NH3(ads) on bare monoclinic-phase HfO2(001), non-dissociative adsorption, θ = 0.95 nm⁻²; r²SCAN+rVV10 (remark: the surface is metastable, as it has a lower form); shortest bond from adsorbate N to surface Hf: 2.35 Å; shortest hydrogen bond (N-H···O, from the adsorbate's H to the acceptor): 2.12 Å; largest change in N-H bond length on adsorption: 0.011 Å